First-principles data

Sr5AgZn4 (P4/mmm), (101) surface, 3.7 Å film by HISS => work function 3.0 eV
Al5Cu, slab cut parallel to the (110) plane, parent-cubic {111} orientation, with a thickness of about 9 Å by r2SCAN meta-GGA => work function 3.9 eV
SnZn5Sc6 (010) (Cmmm), 14.2 Å thick film by r²SCAN+rVV10 => work function 3.9 eV
SnPd5, slab cut parallel to the (110) plane, roughly 9 Å in thickness, a {111} face of the cubic parent, outermost palladium substituted with platinum by HSEsol => work function 5.5 eV
VMo3 (Fm-3m), (110) surface, 8.7 Å film by DFT (PBEsol) => work function 4.7 eV
InSc2S (11-20) (R-3m), 7.1 Å thick film by HISS => work function 3.1 eV
RuTi3 (010) (Cmcm), 17.7 Å thick film by r2SCAN meta-GGA => work function 4.1 eV
AlRu2Mo (110) (P4/mmm), 6.3 Å thick film by r2SCAN meta-GGA => work function 4.8 eV
Al2Y4O (100) (I4/mmm), 9.1 Å thick film by r2SCAN meta-GGA => work function 3.0 eV
Nb2TiZr2N5 (110) (I4mm), 6.6 Å thick film by r2SCAN meta-GGA (remark: doubtful: the cell's symmetry or starting geometry may have kept it from a lower structure) => work function 2.4 eV
Pt2Fe (001) (I4_1/amd), 11.5 Å thick film by HSE06 hybrid DFT (remark: doubtful: the cells may be in different spin or electronic states, so their differences needn't come from the stated change) => work function 4.9 eV
LaSe2 (lanthanum diselenide) (Immm), (100) surface plane, 6.4 Å thick film by r2SCAN meta-GGA (remark: doubtful) => work function 4.2 eV
Pt2ZrHfLa2 (001) (Ibam), 4.7 Å thick film by DFT (PBEsol) => work function 2.9 eV
Cu4PdPt5 (110) (P4/mmm), 5.8 Å thick film by r2SCAN meta-GGA => work function 5.3 eV
Mn2TaS6, two-dimensional structure by DFT (PBEsol) => work function 5.5 eV
Al2BP2As (100) (I-4m2), 9.1 Å thick film by DFT (PBEsol) => work function 5.0 eV
Al5Co4V (110) (P4/mmm), 7.9 Å thick film by SCAN+rVV10 => work function 4.8 eV
Pt4Co3W2 (110) (C2/m), 10.3 Å thick film by r2SCAN meta-GGA (remark: doubtful) => work function 4.5 eV
Al2ScSi (100) (I-4m2), 3.9 Å thick film by DFT (PBEsol) => work function 4.0 eV
Sr2PdAg (P4/mmm), (110) surface, 10.6 Å film by r2SCAN meta-GGA => work function 2.5 eV
CoSrSi (100) (P4/nmm), 3.9 Å thick film by DFT (PBEsol) => work function 3.6 eV
Mo3Nb2Ta (010) (Amm2), 9.6 Å thick film by DFT (PBEsol) => work function 3.9 eV
Ta3Hf2 (001) (C2/m), 14.5 Å thick film by DFT (PBEsol) => work function 3.5 eV
AlIr4, slab cut parallel to the (100) plane, roughly 9 Å in thickness, a {310} face of the cubic parent, outermost iridium substituted with platinum by DFT-LDA => work function 5.3 eV
AgPt4 (0001) (R-3m), 11.6 Å thick film by DFT (PBEsol) => work function 5.9 eV
BaPtAuBiSb (P21/m), (100) surface, 9.8 Å film by MVS => work function 3.8 eV
NiCu4, (110) film, about 8 Å thick ({210} on the underlying cubic axes) by DFT (PBEsol) => work function 4.6 eV
PoSbBr (P3m1), two-dimensional structure, 3L by rVV10 (remark: doubtful) => work function 6.6 eV
FeSrN2 (110) (P2_1/c), 8.8 Å thick film by HSE06 hybrid DFT => work function 2.0 eV
ScY4La4 (101) (I4/mmm), 9.1 Å thick film by PBEsol+SOC => work function 3.0 eV
Nb2Pt (I4/mcm), (101) surface, 10.0 Å film by DFT (PBEsol) (remark: doubtful: this method may have relaxed the cell to another structure than the given one) => work function 4.4 eV
Pt2Rh, slab cut parallel to the (001) plane, slab thickness of about 12 Å by DFT (PBEsol) => work function 5.5 eV